crystal & space group & case & method & remark & result \\
\hline
Y7Pd2Se2 (010) & Imm2 & Y termination above Y and Y & r2SCAN & - & work function 3.37 eV \\
AgGaSiS4 & I-4 & P on Si's site, in the growth that favours it most & r²SCAN with HSE06 band edges & further charges may be stable & formation energy with Fermi level at valence band top (charge +1) -0.87 eV; formation energy with Fermi level at valence band top (charge 0) 1.43 eV; formation energy with Fermi level at valence band top (charge -1) 3.60 eV; formation energy with Fermi level at valence band top (charge -2) 7.33 eV; formation energy with Fermi level at valence band top (charge -3) 10.84 eV \\